| Compound | Space group | Case | Functional | Remark | Result |
|---|---|---|---|---|---|
| ordered Sn0.6Si0.4 | Imma, No. 74 | neutral V_{Si} (site 2 of 2), 30-atom cell | DFT-HSE06 | - | electronic DOS in a window of about ±0.4 eV centered on the Fermi energy 0.225 states/eV per atom |
| NbPdGe | P-62m | - | TM | - | electronic DOS in a window of about ±0.4 eV centered on the Fermi energy 0.717 states/eV per atom |
| Au4InP10 | R3m | neutral N interstitial, 30-atom cell | r²SCAN-L | - | electronic DOS in a window of about ±0.4 eV centered on the Fermi energy 0.239 states/eV per atom |
| C5Hf2WZr2 | R3m, No. 160 | - | r²SCAN+SOC | - | electronic DOS in a window of about ±0.4 eV centered on the Fermi energy 0.206 states/eV per atom |
| Nb5PtRu6 | C2/m, No. 12 | Zr_{Nb} (site 3 of 3), 1 in 10 | DFT-HSE06 | - | electronic DOS in a window of about ±0.4 eV centered on the Fermi energy 0.375 states/eV per atom |
| As3Ir4La2Mn | C222, No. 21 | Pb_{As} (4-fold site), 1 in 9 | MS1 | not the ground state | electronic DOS in a window of about ±0.4 eV centered on the Fermi energy 0.543 states/eV per atom; spin polarization near E_F -5.80 %; net spin magnetic moment per cell 12.6 μ_B; highest spin magnetic moment among all atomic sites 3.908 μ_B |
| CuCoNiS4 | Imma | neutral Cu-on-Ni antisite, 28-atom cell | r²SCAN+rVV10 | - | electronic DOS in a window of about ±0.4 eV centered on the Fermi energy 0.419 states/eV per atom |
| GeHfRu | Cc, No. 9 | As_{Ge} (next to 3 Hf and 6 Ru), 1 in 12 | DFT-PBEsol | - | electronic DOS in a window of about ±0.4 eV centered on the Fermi energy 0.363 states/eV per atom |
| IrLa8Pt5 | I-4, No. 82 | neutral Pt_{La} (next to 3 Pt), 28-atom cell | DFT-HSE06 | - | electronic DOS in a window of about ±0.4 eV centered on the Fermi energy 0.577 states/eV per atom |
| AgCo2Cu2 | P3m1, No. 156 | - | optB88-vdW | - | electronic DOS in a window of about ±0.4 eV centered on the Fermi energy 0.742 states/eV per atom; spin polarization near E_F -48.98 %; highest spin magnetic moment among all atomic sites 1.580 μ_B |
| Ta3AlC2 | P63/mmc | V substituting for Ta (3-fold site), 1 in 24 | DFT-PBEsol | - | electronic DOS in a window of about ±0.4 eV centered on the Fermi energy 0.223 states/eV per atom |
| GaIn2SeTe2 | C2, No. 5 | - | r²SCAN+D3(BJ)-ATM+SOC | - | electronic DOS in a window of about ±0.4 eV centered on the Fermi energy 0.377 states/eV per atom |
| Cl2CoO2Sr2 | I4/mmm, No. 139 | - | BEEF-vdW | - | electronic DOS in a window of about ±0.4 eV centered on the Fermi energy 0.317 states/eV per atom; spin polarization near E_F -73.29 %; highest spin magnetic moment among all atomic sites 2.191 μ_B |
| Ba2F5 | Ibam, No. 72 | Cl_{F} (site 2 of 3), 5% Cl | r²SCAN+SOC | doubtful: the cell isn't fully relaxed | electronic DOS in a window of about ±0.4 eV centered on the Fermi energy 0.253 states/eV per atom |
| Al4MnPd3 | P4/mmm, No. 123 | Fe_{Mn}, 1 in 4 | DFT-PBEsol | - | electronic DOS in a window of about ±0.4 eV centered on the Fermi energy 0.482 states/eV per atom; spin polarization near E_F -25.09 %; net spin magnetic moment per cell 3.829 μ_B; highest spin magnetic moment among all atomic sites 1.631 μ_B |
| HfTi2B4 | Immm | V substituting for Ti, 1 in 10 | DFT-r2SCAN | - | electronic DOS in a window of about ±0.4 eV centered on the Fermi energy 0.300 states/eV per atom |
| ordered Ti2CS0.5Se0.5 | P-6m2, No. 187 | - | M11-L | - | electronic DOS in a window of about ±0.4 eV centered on the Fermi energy 0.379 states/eV per atom |
| AuIn8Y2 | Cmmm, No. 65 | neutral Au_{Y}, 33-atom cell | DFT-HSE06 | - | electronic DOS in a window of about ±0.4 eV centered on the Fermi energy 0.328 states/eV per atom |
| TaW3S4Se4 | Cm | Sb substituting for Se (site 1 of 4), 25% Sb | HSEsol | - | electronic DOS in a window of about ±0.4 eV centered on the Fermi energy 0.154 states/eV per atom |
| LaScPtNiZn4 | Amm2 | - | r²SCAN+rVV10 | - | electronic DOS in a window of about ±0.4 eV centered on the Fermi energy 0.483 states/eV per atom; La2PtNiZn4–Sc2PtNiZn4 mixing energy (Amm2 endmembers as reference) 47.08 meV atom⁻¹ |
| BiMg14Nb | P-6m2, No. 187 | neutral V_{Mg} (next to 10 Mg and 2 Nb), 48-atom cell | DFT-HSE06 | - | electronic DOS in a window of about ±0.4 eV centered on the Fermi energy 0.410 states/eV per atom |
| Ba2O13Ti6 | C2/m, No. 12 | Y_{Ba}, 1 in 4 | DFT-HSE06 | - | electronic DOS in a window of about ±0.4 eV centered on the Fermi energy 0.137 states/eV per atom |
| Nb2Pd9Bi | P4/mmm | neutral Nb vacancy, 24-atom cell | DFT-PBEsol | - | electronic DOS in a window of about ±0.4 eV centered on the Fermi energy 0.481 states/eV per atom |
| Al4MoNbNi2 | P-4m2, No. 115 | neutral V_{Mo}, 32-atom cell | HSE12s | - | electronic DOS in a window of about ±0.4 eV centered on the Fermi energy 0.578 states/eV per atom |
| As3P2SbSc6 | P-1, No. 2 | Si_{As} (site 1 of 2), 1 in 9 | DFT-r2SCAN | - | electronic DOS in a window of about ±0.4 eV centered on the Fermi energy 0.160 states/eV per atom |
| Pd3Se | Cmcm | Br substituting for Se, 1 in 8 | DFT-HSE06 | - | electronic DOS in a window of about ±0.4 eV centered on the Fermi energy 0.296 states/eV per atom |
| C15 NbCr2 | Fd-3m | Ni substituting for Nb, 1 in 8 | SOGGA | - | electronic DOS in a window of about ±0.4 eV centered on the Fermi energy 1.034 states/eV per atom |
| ordered PtTe0.5Se0.5 | P-6m2, No. 187 | - | LDA (VWN) | - | electronic DOS in a window of about ±0.4 eV centered on the Fermi energy 0.565 states/eV per atom |
| Mn2AlB2 MAB phase | Cmmm | Ge substituting for Al, 1 in 5 | DFT-HSE06 | - | electronic DOS in a window of about ±0.4 eV centered on the Fermi energy 0.279 states/eV per atom; spin polarization near E_F -58.65 %; net spin magnetic moment per cell 26.12 μ_B; highest spin magnetic moment among all atomic sites 2.766 μ_B |
| CoGaHfNi | F-43m, No. 216 | Al_{Ga}, 1 in 8 | DFT-r2SCAN | - | electronic DOS in a window of about ±0.4 eV centered on the Fermi energy 0.282 states/eV per atom; net spin magnetic moment per cell 15.77 μ_B; highest spin magnetic moment among all atomic sites 1.481 μ_B |
| Ge3PS4Y8 | R-3m, No. 166 | neutral P_{i}, 32-atom cell | optPBE-vdW | - | electronic DOS in a window of about ±0.4 eV centered on the Fermi energy 0.255 states/eV per atom |
| CaCu2P2 | P4/nmm, No. 129 | neutral Ca_{Cu} (5-fold site), 30-atom cell | vdW-DF | - | electronic DOS in a window of about ±0.4 eV centered on the Fermi energy 0.248 states/eV per atom |